First-principles data

Crystal, Symmetry, Theory, Result
Br3P, No. 62, r2SCAN+rVV10, average Bader volume of P 19.0 Å³; average Bader volume of Br 35.6 Å³
FeLiO6Tb2, No. 148, r2SCAN+U, average Bader volume of Li 2.6 Å³; average Bader volume of Tb 13.4 Å³; average Bader volume of Fe 5.9 Å³; average Bader volume of O 11.4 Å³
Co3Ru, No. 194, r²SCAN, average Bader volume of Co 10.6 Å³; average Bader volume of Ru 14.8 Å³
Al5CaNi, No. 123, r²SCAN, average Bader volume of Ca 12.3 Å³; average Bader volume of Ni 29.2 Å³; average Bader volume of Al 15.9 Å³
Fe3Ni4Pt4, Immm, r²SCAN, average Bader volume of Fe 9.9 Å³; average Bader volume of Ni 10.7 Å³; average Bader volume of Pt 17.3 Å³
ScCo3Ru3P4, P-6m2, r²SCAN, average Bader volume of Sc 10.2 Å³; average Bader volume of Co 10.6 Å³; average Bader volume of Ru 13.8 Å³; average Bader volume of P 13.6 Å³
Sr2ZrPt4Ga3, P-4m2, r²SCAN, average Bader volume of Sr 17.9 Å³; average Bader volume of Zr 15.4 Å³; average Bader volume of Pt 26.5 Å³; average Bader volume of Ga 15.8 Å³
URu2Zn20, Fd-3m, r²SCAN, average Bader volume of U 21.7 Å³; average Bader volume of Ru 17.2 Å³; average Bader volume of Zn 14.7 Å³
Ce3InS6, No. 18, r²SCAN, average Bader volume of Ce 19.8 Å³; average Bader volume of In 15.3 Å³; average Bader volume of S 26.6 Å³
K2NaNpO5, No. 71, r²SCAN, average Bader volume of K 19.8 Å³; average Bader volume of Na 11.3 Å³; average Bader volume of Np 13.0 Å³; average Bader volume of O 17.9 Å³
Co3Rb2S4, No. 72, r²SCAN, average Bader volume of Rb 26.4 Å³; average Bader volume of Co 12.7 Å³; average Bader volume of S 28.6 Å³
Sr2TaNbO6, Fm-3m, r²SCAN, average Bader volume of Sr 16.6 Å³; average Bader volume of Ta 9.5 Å³; average Bader volume of Nb 10.1 Å³; average Bader volume of O 13.1 Å³
In4Ti2Y, No. 139, r²SCAN, average Bader volume of Y 17.7 Å³; average Bader volume of Ti 14.3 Å³; average Bader volume of In 26.9 Å³
Ca7Mn6O20SrTi2, No. 1, r2SCAN+U, average Bader volume of Sr 16.2 Å³; average Bader volume of Ca 12.1 Å³; average Bader volume of Mn 9.8 Å³; average Bader volume of Ti 8.4 Å³; average Bader volume of O 14.5 Å³
BBiS4Sr, No. 11, r²SCAN, average Bader volume of Sr 19.2 Å³; average Bader volume of Bi 21.1 Å³; average Bader volume of B 3.7 Å³; average Bader volume of S 27.4 Å³
Cl9Cs3Ru2, No. 194, r2SCAN+rVV10, average Bader volume of Cs 34.8 Å³; average Bader volume of Ru 12.9 Å³; average Bader volume of Cl 28.3 Å³
MgNi8Sn4Sr, No. 97, r²SCAN, average Bader volume of Sr 17.7 Å³; average Bader volume of Mg 7.7 Å³; average Bader volume of Ni 14.8 Å³; average Bader volume of Sn 20.6 Å³
K2U2O7, P21/c, r²SCAN, average Bader volume of K 19.5 Å³; average Bader volume of U 14.9 Å³; average Bader volume of O 16.4 Å³
BiBr6NaRb2, No. 14, r2SCAN+rVV10, average Bader volume of Rb 28.9 Å³; average Bader volume of Na 9.4 Å³; average Bader volume of Bi 21.6 Å³; average Bader volume of Br 42.1 Å³
Al2GaPd4Y, No. 166, r²SCAN, average Bader volume of Y 15.7 Å³; average Bader volume of Pd 22.6 Å³; average Bader volume of Ga 11.3 Å³; average Bader volume of Al 8.4 Å³
CsTlTiI6, P312, r2SCAN+rVV10, average Bader volume of Cs 40.8 Å³; average Bader volume of Tl 33.2 Å³; average Bader volume of Ti 10.6 Å³; average Bader volume of I 51.9 Å³
BaPb2Sr3, No. 26, r²SCAN, average Bader volume of Ba 34.5 Å³; average Bader volume of Sr 25.0 Å³; average Bader volume of Pb 67.8 Å³
NH4SbF6, C2/c, r2SCAN+rVV10, average Bader volume of N 13.4 Å³; average Bader volume of H 2.6 Å³; average Bader volume of Sb 8.1 Å³; average Bader volume of F 15.0 Å³
EuInPt2Si, No. 129, r²SCAN, average Bader volume of Eu 18.6 Å³; average Bader volume of Pt 24.9 Å³; average Bader volume of In 19.6 Å³; average Bader volume of Si 11.6 Å³